Simulation summary

Within B3LYP-D4/C-PCM, the first intermediate in the aqueous cleavage of the Si-Si bond of Si(OH)-Si under the dimer of a nine-atom cage cut from Si(100) and capped with H (a cluster model of silicon) by HF (3 further explicit waters, etchant at 1 mol/L, associative path; at this point: adduct) is found to have a Si(central)–Si(leaving) bond length of 2.493 Å, a Si-F bond length (entering group) of 1.829 Å and an angle between the newly formed bond and the leaving-group bond of 177 deg.

the first transition state in the aqueous oxidation of the Si-Si bond of Si(GeH3)(SiH3)(OH)-SiH3 (a cluster model of SiGe) by H2O2 (3 further explicit waters, etchant at 1 mol/L, multistep oxidation; at this point: Si-O forms and H transfer) was studied in B3LYP-D4/C-PCM, where its Si(central)–Si(leaving) bond length equals 2.355 Å, its magnitude of the imaginary vibrational frequency equals 368 cm^-1, its length of the partially formed Si-O bond equals 2.003 Å and its angle between the incoming and leaving groups at the reaction center equals 86 deg.

the second transition state in the aqueous cleavage of the Si-Si bond of Si(SiH3)(CH3)(OH)-SiH3 (a cluster model of silicon with carbon) by water (3 further explicit waters, in pure water, direct path with no adduct; at this point: 2 H transfers) was studied in B3LYP-D4/C-PCM, where its Si(central)–Si(leaving) bond length equals 4.133 Å and its magnitude of the imaginary vibrational frequency equals 784 cm^-1.

the transition state in the aqueous oxidation of the Si-Si bond of SiH3-SiH3 (a cluster model of silicon) by peracetic acid with HF (3 further explicit waters, etchant at 1 mol/L, its parts already together, one-step oxidation; at this point: 2 Si-O bonds form, Si-Si breaks, O-O breaks and 4 H transfers) was studied in B3LYP-D4/C-PCM, where its Si(central)–Si(leaving) bond length equals 2.428 Å, its magnitude of the imaginary vibrational frequency equals 515 cm^-1, its length of the partially formed Si-O bond equals 1.861 Å and its angle between the incoming and leaving groups at the reaction center equals 74 deg.